Measurements on NiSi (Pnma) find a work function of 4.82 eV. Calculations on the (012) face of MnP-type NiSi (spin polarisation off) with DFT-r2SCAN yield a work function φ of 4.67 eV. With DFT-HSE06, we obtain for In1 O9 Ta3 in No. 11 a computed minimum direct band gap of 4.58 eV.